r2SCAN meta-GGA predicts that IrMoTi2 (space group Fm-3m, #225) has an interband imaginary permittivity ε″ at 3 eV of 26 and an interband imaginary permittivity ε″ at 5 eV of 13.